With optB88-vdW//rev-vdW-DF2, we obtain for RuCl2(CO)3 on H-precovered Ru(0001) (9.8 H/nm²) (supercell area of 1.02 nm²) (remark: the same calculation in rev-vdW-DF2 missed its lab check on clean surfaces) a binding energy to the surface (negative if bound) of -3.57 eV.